Simulation summary

Task: estimate the r²SCAN result for the Sc3C2(30-1) surface (C2/m, #12).
Answer: work function 3.5 eV

Task: estimate the r²SCAN result for the Ce2TaC2(012) surface (Immm, #71).
Answer: work function 2.7 eV

Task: estimate the r²SCAN+rVV10 result for the La3RhC4(20-1) surface (C2/m, #12).
Answer: work function 3.0 eV

Q: What does r²SCAN give for the (001) surface of HfTi4N6 (Cmcm)?
A: The work function is 4.2 eV.